First-principles data

CaAgAsS₄ [I4̄], I-4 order with 78% unlike pairs
functional: LDA
remark: doubtful: it includes the strain energy of another functional's geometry
ΔE relative to the I4̄ ordered structure (100% unlike pairs): -25.18 meV per atom